First-principles data

[r2SCAN meta-GGA] NbPd12Sn3 in P4/mmm: interband part of Im ε(ω) at a photon energy of 3 eV = 15, interband part of Im ε(ω) at a photon energy of 5 eV = 6.3